Calculations on Hf$_{4}$CuZn(110) surface (space group P4/mmm, tetragonal) (4.5 Å thick film) with DFT-r2SCAN yield a WF of 4.2 eV.
Calculations on BaAg$_{2}$SnS$_{2}$Se$_{2}$(100) surface (space group C2, monoclinic) (8.2 Å thick film) with DFT-HSE06 yield a calculated E$_{g}$^dir of 2.152 eV.
Calculations on SrCa$_{2}$Ga$_{9}$ (space group R$\bar{3}$m, rhombohedral) with DFT-PBEsol yield a bulk modulus K of 53 GPa.
With DFT-r2SCAN, we obtain for Nb substituting for Ta in TaW (space group P4/nmm) (1 in 16) a lattice parameter along the a axis of 3.210 Å, a lattice parameter c of 6.532 Å, a ⟨d⟩ from the doped site to its 14 NNs of 2.997 Å and a ΔV/V (per-atom volumes) of 0.001 %.